DFT results

HISS gives Zr on Si's site next to a vacancy of O in α-quartz SiO2 (P3221) (net spin 0 μB at charge +2 and 1 μB at charge +1, in a metastable form at charge +1) (remark: it has rearranged away from the named sites; one charge is never the lowest (negative U); an unsure charge correction; one vibration describes it poorly; such values missed their lab check) a dimensionless Huang–Rhys coupling constant S for the defect relaxing in charge state +2 from its charge +1 geometry of 43, an effective phonon energy ħΩ in charge state +2, along the +2/+1 configuration coordinate of 25 meV, a dimensionless Huang–Rhys coupling constant S for the defect relaxing in charge state +1 from its charge +2 geometry of 72, an effective phonon energy ħΩ in charge state +1, along the +2/+1 configuration coordinate of 24 meV and an emission FWHM at 0 K for hole capture in charge state +1 of 0.49 eV.
DD-r²SCAN predicts that C at a substitutional site paired with Na in an interstitial position (C_Si–Naᵢ) in diamond cubic Si (Fd-3m) (spin magnetic moments of 0 and 1 μB in charge states +1 and 0, respectively) (remark: a lower electronic state was found; one charge is never the lowest (negative U); the pair isn't bound at some charges; one vibration describes it poorly; such values missed their lab check) has a dimensionless Huang–Rhys coupling constant S for the defect relaxing in charge state +1 from its charge 0 geometry of 25, an effective phonon energy ħΩ in charge state +1, along the +1/0 configuration coordinate of 39 meV and an effective phonon energy ħΩ in charge state 0, along the +1/0 configuration coordinate of 18 meV.
HISS predicts that O on N's site next to interstitial H in wurtzite AlN (P63mc) (net spin 0 μB at charge +2 and 1 μB at charge +1, in a metastable form at charge +2) (remark: one charge is never the lowest (negative U); the pair isn't bound at some charges; one vibration describes it poorly; such values missed their lab check) has a dimensionless Huang–Rhys coupling constant S for the defect relaxing in charge state +2 from its charge +1 geometry of 21, an effective phonon energy ħΩ in charge state +2, along the +2/+1 configuration coordinate of 199 meV and an effective phonon energy ħΩ in charge state +1, along the +2/+1 configuration coordinate of 73 meV.
DFT-HSE06 predicts that a vacancy of Hf next to interstitial H in monoclinic HfO2 (P21/c) (net spin 0 μB at charge +1 and 1 μB at charge 0, in a metastable form at charge 0) (remark: a lower electronic state was found; one vibration describes it poorly; such values missed their lab check) has a dimensionless Huang–Rhys coupling constant S for the defect relaxing in charge state +1 from its charge 0 geometry of 36, an effective phonon energy ħΩ in charge state +1, along the +1/0 configuration coordinate of 61 meV, a dimensionless Huang–Rhys coupling constant S for the defect relaxing in charge state 0 from its charge +1 geometry of 140 and an effective phonon energy ħΩ in charge state 0, along the +1/0 configuration coordinate of 28 meV.
HISS gives antisite C on the Si sublattice paired with a substitutional F impurity at the C site (C_Si–F_C) in 4H-SiC (Si_h–C_k site pair, total magnetization 1 μ_B (q = +2) and 0 μ_B (q = +1)) (remark: may be a broken-symmetry spin state; one vibration describes it poorly; such values missed their lab check) a dimensionless Huang–Rhys coupling constant S for the defect relaxing in charge state +2 from its charge +1 geometry of 21, an effective phonon energy ħΩ in charge state +2, along the +2/+1 configuration coordinate of 33 meV, a dimensionless Huang–Rhys coupling constant S for the defect relaxing in charge state +1 from its charge +2 geometry of 12, an effective phonon energy ħΩ in charge state +1, along the +2/+1 configuration coordinate of 42 meV and an emission FWHM at 0 K for hole capture in charge state +1 of 0.33 eV.